Q: What does r2SCAN meta-GGA give for an O atom (bonded to 1 In and 2 Zn; to 2 In and 2 Zn without the defect; 1.92 Å from the defect) at an O vacancy holding one H (charge +1; as H on metal; the missing O was bonded to 1 In, 1 Ga and 1 Zn; nearest metals In at 2.1 Å, Zn at 2.4 Å, Ga at 3.3 Å, In at 3.5 Å and Zn at 3.7 Å) in amorphous InGaZnO4 of low density (5.24 g/cm³) (remark: not checked against measurements; a learned potential made the glass; includes a lasting rearrangement of the glass; without the cell's charged background, about 0.2 eV higher per unit of positive charge; with the core hole its sign may differ)?
A: The ΔE_B(O 1s, initial state) with respect to the pristine-film O average is -0.09 eV and the O 1s BE shift (initial state only, same atom, defective minus pristine) is 0.19 eV.

Q: What does r2SCAN meta-GGA give for an O atom (bonded to 2 In and 2 Zn; 3.64 Å from the defect) at interstitial H (charge -1; as a hydroxyl; nearest metals Zn at 2.5 Å, Ga at 2.8 Å, In at 2.8 Å, In at 3.0 Å and In at 3.0 Å) in amorphous multicomponent oxide with In, Ga and Zn cations in a mole ratio of 2:1:1 (remark: not checked against measurements; a learned potential made the glass; it may ionize in a larger cell; metals trap two of the electrons, and in HSE06 such forms are almost never as stable as charge +1; without the cell's charged background, about 0.2 eV higher per unit of positive charge; with the core hole its sign may differ)?
A: The ΔE_B(O 1s, initial state) with respect to the pristine-film O average is 0.09 eV and the O 1s BE shift (initial state only, same atom, defective minus pristine) is -0.50 eV.